The (001) surface of Hf5C4N in I4/m (4.6 Å film) was studied in hybrid DFT (HSE06), where its calculated energy gap equals 0.00 eV. Within hybrid DFT (HSE06), the (10-10) La₃Rh₂NiSn₃ surface in P-62m (12.9 Å slab) is found to have a calculated energy gap of 0.00 eV. Hf3Ir3GaGe2 in P-62m was studied in DFT (r2SCAN), where its calculated energy gap equals 0.00 eV. Within vdW-DF3-opt1, ordered Hf₀.₂₅Zr₀.₇₅S₂ in R-3m is found to have a calculated energy gap of 0.90 eV. Within HISS, Sc₂S₃ in R-3c is found to have a calculated energy gap of 3.10 eV. Experiment gives Sc2S3 (Fddd) a band gap of 2.8 eV. the (10-11) Au₃In₃Sn surface in R-3 (13.1 Å slab) was studied in hybrid DFT (HSE06), where its calculated energy gap equals 0.00 eV. the (010) VCoGe surface in Pnma (7.3 Å slab) was studied in DFT (r2SCAN), where its calculated energy gap equals 0.00 eV. Within GW (G₀W₀@r2SCAN), BiSbS₃ in C2/m is found to have a calculated energy gap of 1.62 eV. Within HISS, the (100) surface of Pb4CdS5 in Immm (8.2 Å film) (remark: doubtful: the cells may differ in a second way, such as a distortion that only some of them made, so their differences needn't come from the stated change) is found to have a calculated energy gap of 2.30 eV. Within DFT (r2SCAN), the (110) ScTiO surface in P4/nmm (8.9 Å slab) is found to have a calculated energy gap of 0.00 eV. Within DFT (r2SCAN), ordered In₀.₆Al₀.₄P₀.₂Sb₀.₈ in R3m is found to have a calculated energy gap of 0.00 eV. Within hybrid DFT (HSE06), Zr₃Ti₂NbSn₂Pb in Amm2 is found to have a calculated energy gap of 0.00 eV. Within DFT-LDA, the (100) surface of Y2Cu2O5 in C2/m (22.9 Å film) is found to have a calculated energy gap of 0.00 eV. The (100) surface of GdOCl in P4/nmm (9.7 Å film) was studied in DFT (r2SCAN), where its calculated energy gap equals 3.98 eV. The (11-20) surface of BaSrPt2Ga2 in P-3m1 (6.5 Å film) was studied in hybrid DFT (HSE06), where its calculated energy gap equals 0.00 eV. the (10-10) BaSr₂Au₆ surface in P6/mmm (7.1 Å slab) was studied in N12, where its calculated energy gap equals 0.00 eV. the (100) FrLiHgSe₂ surface in I-4m2 (8.8 Å slab) was studied in hybrid DFT (HSE06), where its calculated energy gap equals 2.26 eV. SrSnO₃ in Cmcm was studied in hybrid DFT (HSE06), where its calculated energy gap equals 4.19 eV. In experiments on SrSnO3 (Pnma), the band gap is 4.16 eV. A (110) film of Cs₂In₂As₂S (slab thickness of about 12 Å, indexed in the ordered cell, Cs atoms nearest the surface replaced with Rb) was studied in DFT-LDA, where its calculated energy gap equals 0.94 eV. Within r2SCAN+rVV10, a sheet of CaThBr6 in Pmma (1 layer) (remark: doubtful: a label or description may not fit the structure that was computed) is found to have a calculated energy gap of 2.63 eV. Within hybrid DFT (HSE06), the (100) V₈AlGe₂ surface in C2/m (10.8 Å slab) is found to have a calculated energy gap of 0.00 eV. the (110) epsilon-Ti₂N surface (13.9 Å slab) was studied in DFT (r2SCAN), where its calculated energy gap equals 0.00 eV. the (0001) Mg₂Sc₃Pd₄ surface in P-3m1 (8.7 Å slab) was studied in HISS, where its calculated energy gap equals 0.00 eV. Within HISS, LaAg₈Te₆ in R-3 is found to have a calculated energy gap of 0.00 eV.